DFT results

orthorhombic FePO₄ (space group Cmcm), under biaxial strain of -2% in the (001) plane; GGA-PBE (remark: doubtful: the average over energy may be far from the value at the Fermi level itself, and can even change the other way); electronic density of states near the Fermi level (within about 0.4 eV) 0.240 states/eV per atom; spin polarization ratio near the Fermi energy -19.79 %